At the r²SCAN level, ordered Rb1.5Na0.5CO3 in P-3m1, no. 164 shows an in-plane (ab) electron effective mass of 0.67 m0 and an electron effective mass along c of 0.46 m0. According to r²SCAN, MgPd8Te2 in C2/m, no. 12 has an occupation n_4d per Pd atom of 9.4, a centre of gravity of the occupied Pd 4d states with respect to the Fermi energy of -2.68 eV, an occupation n_5s per Te atom of 1.7, a centre of gravity of the occupied Te 5s states with respect to the Fermi energy of -12.39 eV, an occupation n_5p per Te atom of 4.0 and a centre of gravity of the occupied Te 5p states with respect to the Fermi energy of -4.77 eV.